Simulation summary

* Cs3Tl3CuBr8 [C2/m]: HSE06 maximum magnitude of the atomic-sphere moment μ(Cu) 0.58 μ_B
* Sr6Ta2O11 [P1]: r2SCAN G-modulus 50.2 GPa, Young's modulus (Y) 129 GPa, Poisson ratio (ν) 0.28, crystal density 6.02 g cm⁻³, bulk modulus (K) 99.3 GPa, elastic anisotropy index Aᵁ 0.14; vs lab value: Sr6Ta2O11 (phase not stated): density = 5.93 g/cm³ (pycnometry)
* La8As3Se5 [R-3m]: r2SCAN+rVV10 DOS(EF) 0.36 per eV per atom
* HfNi4Rh [F-43m]: r2SCAN imaginary dielectric function ε2 (interband only) at 3 eV 11, imaginary dielectric function ε2 (interband only) at 5 eV 9.3
* Mg5AgIn2 [Imm2]: r2SCAN silver 4d density of states at the Fermi energy per eV per silver atom 0.035, indium 5s density of states at the Fermi energy per eV per indium atom 0.071, indium 5p density of states at the Fermi energy per eV per indium atom 0.38
* TaWPd6 [Pmm2]: r2SCAN volume-normalised absorption cross-section of a small spherical particle in water over 400–700 nm 8.5 μm²/μm³, volume-normalised absorption cross-section of a small spherical particle in water over 700–1350 nm 3.2 μm²/μm³
* YSc3S6 [P21/m]: r2SCAN shifted to the HSE06 gap refractive index extrapolated to infinite wavelength 2.71, high-frequency dielectric constant 7.32, refractive index n (λ = 589 nm) 3.00, static electronic birefringence 0.039, birefringence Δn at 589 nm 0.075, direct absorption onset at α = 1 μm⁻¹ 2.21 eV
* Ca2Pt5Si3 [Ibam]: r2SCAN Vzz at the Ca nucleus 2.10 ×10²¹ V/m², EFG asymmetry parameter η at the Ca site 0.25, absolute value of eQV_zz/h at the calcium nucleus 2.07 MHz, highest Ca NQR frequency 0.440 MHz
* AgHgVO4 [C2]: r2SCAN Bader partial charge averaged over Ag sites 0.72 e, Bader partial charge averaged over Hg sites 1.16 e, Bader partial charge averaged over V sites 2.23 e, Bader partial charge averaged over O sites -1.03 e
* Tl2SiSe2S [C2/m]: r2SCAN r2SCAN gap without SOC 1.94 eV
* YNiRhGe2 [P4/nmm]: r2SCAN (remark: metallic, and in good metals electrons carry most of the heat) ratio of bulk modulus to shear modulus 2.02, longitudinal sound velocity vL 5.48 km/s, shear sound velocity 2.99 km/s, Debye velocity 3.33 km/s, Debye temperature TD 390 K, minimum lattice thermal conductivity 0.99 W/m-K
* ordered Rb1.5Li0.5CeSe3 [C2/m]: HSE06 computed minimum direct band gap 2.08 eV, computed Eg (with SOC) 1.94 eV